DFT results

compound  symmetry  theory  remark  bulk modulus [GPa]
MgNa₂Se₄Sn  I-4, No. 82  DFT-r2SCAN  -  24
AgGdMg  P-62m, No. 189  DFT-PBEsol  not the ground state  59
AgAu₆Ba₂Zn  C2/m, No. 12  DFT-r2SCAN  -  63
AuMg₄Zn₃  R-3m, No. 166  PET-MAD-S 1.6 (machine-learned potential)  -  57
FeCo3Ge  Cmcm  SevenNet-l3i5 (machine-learned potential)  -  217
BaOSb₂Sr₃  I4mm, No. 107  DFT-PBEsol  -  40
Au₃Cu₃Ga  P6₃/m, No. 176  DFT-PBEsol  -  159
Al₃As₃InP  Pm, No. 6  DFT-PBEsol  -  71